At the DFT (r2SCAN) level, Mn2FeRu (space group F-43m) shows an absorption of a small sphere in water (400 to 700 nm) of 12 μm²/μm³ and an absorption of a small sphere in water (700 to 1350 nm) of 3.6 μm²/μm³.

According to DFT (r2SCAN), tetragonal Mg$_{4}$YCa$_{3}$ (space group P4/mmm) has an absorption of a small sphere in water (400 to 700 nm) of 29 μm²/μm³ and an absorption of a small sphere in water (700 to 1350 nm) of 8.1 μm²/μm³.